DFT results

EtI adsorbed on bare θ-TaN(0001), ending in Ta, coverage 1.12 per nm², intact | rev-vdW-DF2 (remark: the surface is metastable, as it has a lower form; at best metastable, as a reacted form is lower in r2SCAN+rVV10) | shortest bond from adsorbate I to surface Ta: 2.81 Å